DFT results

With LAK on r²SCAN geometries, we obtain for an O atom (bonded to 1 In, 1 Ga and 1 Zn at 1.89 to 2.09 Å) in amorphous InGaZnO4 of low density (4.75 g/cm³) (defect-free, quenched sample 6) (remark: such values missed their lab check; a learned potential made the glass) a quadrupole coupling C_Q of ¹⁷O of 3.95 MHz.